DFT results

At the r2SCAN level, O at the Σ9 (111)/(-1-15)[1-10] asymmetric tilt grain boundary in fcc Cu (one solute atom per 1.00 nm²) (remark: not checked against measurements) shows a free-surface segregation energy from an interstitial site in bulk Cu (negative if bound) (solute left where the cleavage finds it) of -2.06 eV.